## Ca3Br5Cl in Cmmm
r2SCAN+rVV10 results
average Ca Bader charge: 1.58 e
average Br Bader charge: -0.79 e
average Cl Bader charge: -0.82 e

## LiBiSe2 in R-3m, rhombohedral
r2SCAN shifted to the HSE06 gap + SOC results
calculated energy difference ΔE (absorption onset minus band gap): 0.13 eV
absorption threshold for vertical transitions at α = 10 μm⁻¹: 1.72 eV
linear absorption coefficient (direct transitions, 589 nm): 19 per μm
η_max of an ideal 0.5 μm thick solar cell (direct transitions only): 25.4 %

## Y3Zn11 in Immm, orthorhombic
DFT-r2SCAN results
optical dielectric constant (real part, 633 nm): -8.6
imaginary part of the dielectric function at 633 nm: 19

## ScHf2Ti3N6 in C2/m, monoclinic
DFT-r2SCAN results
width of the hyperbolic frequency range: 0.00 eV
average imaginary part of the interband relative permittivity (800–2500 nm): 22

## CaMoN2 in P63/mmc, hexagonal
DFT-r2SCAN results
conduction-band effective mass: 0.54 m0

## MoRh2Al8 in Immm
DFT-r2SCAN results
N(EF): 0.15 per eV per atom

## GaSb2O6 in P42/mnm, tetragonal
DFT-r2SCAN results
abs(CQ) for Sb: 58.4 MHz
highest Sb NQR frequency: 15.4 MHz

## CrCoPt2 in I4/mmm
DFT-r2SCAN results
unscreened plasma frequency: 4.07 eV
Fermi velocity vF (rms): 3.16 ×10⁵ m/s
bulk resistivity × electron mean free path: 10.7 ×10⁻¹⁶ Ω m²
minimum plasma frequency: 2.82 eV
largest principal plasma frequency: 4.57 eV
ρ × λ (best axis): 9.17 ×10⁻¹⁶ Ω m²